Within HSEsol, the (100) surface of RbO2F2 in C2/m (10.0 Å film) is found to have a work function φ of 6.74 eV.
Within GGA-PBEsol, a film, in (010) orientation, of Sc1 Zn3 Zr1 (about 13 Å thick, orientation given in the ordered crystal's axes, with erbium in place of the outermost scandium) is found to have a work function φ of 2.68 eV.
Within r²SCAN, the (101) face of Mo1 W6 in I4/mmm (film 9.4 angstroms in thickness) is found to have a work function φ of 4.00 eV.
Within r²SCAN, the (100) surface of Zr4IrGa in I422 (9.9 Å film) is found to have a work function φ of 3.27 eV.
Within r²SCAN, the (10-10) surface of La2CrAl3 in P63/mmc (14.8 Å film) is found to have a work function φ of 2.83 eV.
The (10-11) face of Ag2 Pt3 in R-3m (film 9.6 angstroms in thickness) was studied in r2SCAN+SOC, where its work function φ equals 4.97 eV.
The (0001) face of Pt3 Ti2 Zn2 in R-3m (film 13.2 angstroms in thickness) was studied in GGA-PBEsol, where its work function φ equals 4.51 eV.
A film, in (10-10) orientation, of As1 Sn1 (approximately 10 Å thick, with P on the outermost As sites) was studied in HSE, where its work function φ equals 5.04 eV.
Within GGA-PBEsol, the (100) surface of NbNi8 in I4/mmm (7.5 Å film) is found to have a work function φ of 4.85 eV.
The (11-20) face of Co3 Ni1 Pd1 in R3m (film 5.1 angstroms in thickness) was studied in HSE (remark: doubtful: the run may have ended in a false, metastable or unconverged electronic or spin state), where its work function φ equals 4.20 eV.
The (100) face of O4 Pt1 Sn1 in Cmmm (film 13.1 angstroms in thickness) was studied in LDA, where its work function φ equals 7.14 eV.
The (010) face of Ti4 W1 in P2_1/m (film 9.1 angstroms in thickness) was studied in GGA-PBEsol, where its work function φ equals 4.46 eV.
Within TM, the (110) face of Mg4 Ni1 Rh1 in P4/mmm (film 8.8 angstroms in thickness) is found to have a work function φ of 4.05 eV.
Within vdW-DF-C09, a film, in (001) orientation, of Ag1 In1 Sr3 (~11 Å thick ({110} of the parent tetragonal lattice), outermost In replaced by Ga) is found to have a work function φ of 1.88 eV.
Within MS-B86bl, the (110) face of Al1 Mn1 Ru1 Ti1 in F-43m (film 6.3 angstroms in thickness) (remark: doubtful) is found to have a work function φ of 4.47 eV.
The (110) face of C5 Ti6 in C2/m (film 8.7 angstroms in thickness) was studied in LDA, where its work function φ equals 3.03 eV.
Within GGA-PBEsol, the (100) face of Mg1 Rh2 Ta1 in I4/mmm (film 4.2 angstroms in thickness) is found to have a work function φ of 4.32 eV.
The (001) face of Nb1 Ta5 W6 in Immm (film 6.8 angstroms in thickness) was studied in GGA-PBEsol, where its work function φ equals 4.87 eV.
The (001) face of Ge1 Mn1 Sc1 in P4/nmm (film 13.4 angstroms in thickness) was studied in LDA, where its work function φ equals 3.29 eV.
Within r²SCAN, the (0001) surface of Cr3N2 in R-3c (7.1 Å film) is found to have a work function φ of 5.64 eV.
The (0001) face of Mn3 Ni1 in P6_3/mmc (film 5.9 angstroms in thickness) was studied in LDA (remark: doubtful), where its work function φ equals 4.95 eV.
A two-dimensional structure of Ge1 Se1 Te1 in P3m1 (4-layer stack) was studied in rev-vdW-DF2 (remark: doubtful), where its work function φ equals 5.29 eV.
Within vdW-DF3-opt1, the (110) face of Nb1 Ta1 W2 in P4/mmm (film 11.3 angstroms in thickness) is found to have a work function φ of 4.83 eV.
The (11-20) face of Pd1 Rh1 in P3m1 (film 6.8 angstroms in thickness) was studied in r²SCAN, where its work function φ equals 4.68 eV.